Calculated properties

| compound | space group | system | theory | remark | isotropic hyperfine parameter a for ²⁷Al [MHz] | ²⁷Al anisotropic hyperfine constant b (A∥ = a + 2b) [MHz] |
|---|---|---|---|---|---|---|
| w-aluminium nitride | - | Ca_Al, charge 0, spin 1/2, about Cs symmetry, nucleus: Al with 4 N at 1.88 to 1.90 Å, 3.28 Å from the atom with the most spin, mean of 2 alike | PBEsol on HSE06 geometries | the isotropic part lacks core polarization | -0.34 | 0.38 |
| alpha-Al2O3 | R-3c | interstitial Ag, charge +2, spin 1/2, about Ci symmetry, nucleus: Al with 6 O at 1.82 to 1.99 Å, 3.71 Å from the atom with the most spin, mean of 2 alike | r2SCAN on HSE06 geometries | the isotropic part lacks core polarization | 2.16 | 0.92 |